{"formula": "stack of MoS2, MoS2 and WS2 (bottom to top) in AbA BaB CbC stacking", "case": "sites lettered from the bottom, anions in capitals, strained to a common lattice", "xc": "optB86b-vdW", "remark": "not checked against measurements", "spacing between the facing atomic planes of layers 1 and 2 (from the bottom) [Å]": 3.056, "spacing between the facing atomic planes of layers 2 and 3 (from the bottom) [Å]": 3.053}
{"formula": "4L-WS2 (AbA CaC AcA CbC)", "case": "sites lettered from the bottom, anions in capitals", "xc": "rev-vdW-DF2", "remark": "not checked against measurements", "spacing between the facing atomic planes of layers 1 and 2 (from the bottom) [Å]": 3.052, "spacing between the facing atomic planes of layers 2 and 3 (from the bottom) [Å]": 3.055, "spacing between the facing atomic planes of layers 3 and 4 (from the bottom) [Å]": 3.052}
{"formula": "4-layer MoS2 with AbA BaB AcA CaC stacking", "case": "sites lettered from the bottom, anions in capitals", "xc": "LDA", "remark": "not checked against measurements", "spacing between the facing atomic planes of layers 1 and 2 (from the bottom) [Å]": 2.925, "spacing between the facing atomic planes of layers 2 and 3 (from the bottom) [Å]": 2.897, "spacing between the facing atomic planes of layers 3 and 4 (from the bottom) [Å]": 2.924}
{"formula": "MoSe2 (3 layers, stacked AbA CaC AcA)", "case": "sites lettered from the bottom, anions in capitals", "xc": "r2SCAN+rVV10", "spacing between the facing atomic planes of layers 1 and 2 (from the bottom) [Å]": 3.248, "spacing between the facing atomic planes of layers 2 and 3 (from the bottom) [Å]": 3.249}
{"formula": "5-layer stack of BN in Ab Ba Ab Ba Ab stacking", "case": "sites lettered from the bottom, anions in capitals", "xc": "LDA", "remark": "not checked against measurements", "spacing between the facing atomic planes of layers 1 and 2 (from the bottom) [Å]": 3.247, "spacing between the facing atomic planes of layers 2 and 3 (from the bottom) [Å]": 3.246, "spacing between the facing atomic planes of layers 3 and 4 (from the bottom) [Å]": 3.246, "spacing between the facing atomic planes of layers 4 and 5 (from the bottom) [Å]": 3.247}
{"formula": "5-layer stack of WSe2 in AbA CaC AbA BcB CaC stacking", "case": "sites lettered from the bottom, anions in capitals", "xc": "r2SCAN+rVV10", "spacing between the facing atomic planes of layers 1 and 2 (from the bottom) [Å]": 3.276, "spacing between the facing atomic planes of layers 2 and 3 (from the bottom) [Å]": 3.269, "spacing between the facing atomic planes of layers 3 and 4 (from the bottom) [Å]": 3.268, "spacing between the facing atomic planes of layers 4 and 5 (from the bottom) [Å]": 3.275}
{"formula": "AbA-BcB-CbC-stacked WSe2/MoSe2/WSe2 heterotrilayer (bottom layer first)", "case": "sites lettered from the bottom, anions in capitals, strained to a common lattice", "xc": "LDA", "remark": "not checked against measurements", "spacing between the facing atomic planes of layers 1 and 2 (from the bottom) [Å]": 3.059, "spacing between the facing atomic planes of layers 2 and 3 (from the bottom) [Å]": 3.057}
{"formula": "a 4-layer stack of H-MoTe2 in AbA CaC AbA BcB stacking", "case": "sites lettered from the bottom, anions in capitals", "xc": "optB86b-vdW", "remark": "not checked against measurements", "spacing between the facing atomic planes of layers 1 and 2 (from the bottom) [Å]": 3.450, "spacing between the facing atomic planes of layers 2 and 3 (from the bottom) [Å]": 3.451, "spacing between the facing atomic planes of layers 3 and 4 (from the bottom) [Å]": 3.447}
{"formula": "a 3-layer stack of InSe in AbbA CaaC AbbA stacking", "case": "sites lettered from the bottom, anions in capitals", "xc": "rev-vdW-DF2", "remark": "not checked against measurements", "spacing between the facing atomic planes of layers 1 and 2 (from the bottom) [Å]": 3.009, "spacing between the facing atomic planes of layers 2 and 3 (from the bottom) [Å]": 3.009}